DFT results

When Ca on the Al site (Ca_Al) in zinc blende AlP is calculated with r2SCAN, the net atomic charge of Ca from Bader analysis, defect charge state +1 is 1.43 e and the net atomic charge of Ca from Bader analysis, defect charge state -1 is 1.40 e.